DFT results

Calculations on CaSnBr4 (C2/m) with r2SCAN+rVV10 yield an energy of formation of -1.54 eV/atom. With r²SCAN, we obtain for Li2MoO4 (I4/mmm) a net moment of 0.00 μB/atom. With r²SCAN, we obtain for Cs3FeO3 (P-62m) a net moment of 0.71 μB/atom. Calculations on ordered ReTe0.5Se1.5 (P-1) with HSE yield a computed least direct gap of 1.49 eV. Calculations on Cs2KIrO6 (Fm-3m) with r²SCAN yield a volume of 18.1 Å³/atom. Calculations on Cr2SiB2 (P63/mmc) (no spin) with r²SCAN yield a bulk modulus of 253 GPa. With r²SCAN, we obtain for U3P2S4 (Pmmn) an energy of formation of -1.59 eV/atom. Calculations on Mo2BP (P63/mmc) with r²SCAN yield an energy of formation of -0.43 eV/atom.